Simulation summary

* C diffusion along the coincidence interface of Rh(111) with Al-terminated α-Al2O3(0001), matched at 3:1 surface cells, rotated by 30°, Al2O3 strained by -2.2% and -2.2%: RPBE (remark: the same calculation in r2SCAN missed its lab check; an idealized interface; the cell's two interfaces act on each other across the thin layer) relative energy of substitutional C, referenced to the most stable C state there 0.34 eV, energy of C in the interstitial position above its ground-state configuration there 0.00 eV
* boundary diffusion of C in hcp Ru along the (10-12)[1-210] symmetric tilt boundary: r²SCAN (remark: this method missed its lab check) relative energy of substitutional C, referenced to the most stable C state there 1.47 eV, energy of C in the interstitial position above its ground-state configuration there 0.00 eV